Computed values

TiRh3 [Pm-3m], Cu substituting for Ti, 1 in 8 by DFT-HSE06 => N(E) within ~0.4 eV of EF 0.628 states/eV per atom
Ru12Al2Ga [I4/m] by DFT-r2SCAN => average volume per atom 13.7 Å3/atom
LiMgPdSn [F-43m], (110) surface, 6.8 Å film by DFT (LDA) => WF 4.07 eV
tetragonal Hf₂NiZnN(101) surface [P4/nmm], 13.0 Å film by DFT-HSE06 (remark: doubtful: it includes the strain energy of another functional's geometry) => γ_surf 1.78 J/m2